Simulation summary

According to RPBE, volume diffusion of Hf in fcc Rh (remark: the same calculation in r2SCAN missed its lab check) has a relative energy of substitutional Hf, referenced to the most stable Hf state there of 0.00 eV and a relative stability of the Hf_Rh–V_Rh pair (energy above the most stable Hf state there) of 1.57 eV.
According to r2SCAN, Hf diffusion along the coincidence interface of Cu(111) with bcc Ta(110) (near-coincidence match 14:10, rotated through 10.2°, Ta layer strained in plane by 3.1% and -2.7%) (remark: this method missed its lab check; an idealized interface) has a relative energy of substitutional Hf, referenced to the most stable Hf state there of 0.05 eV and a relative stability of the Hf_Cu–V_Cu pair (energy above the most stable Hf state there) of 0.00 eV.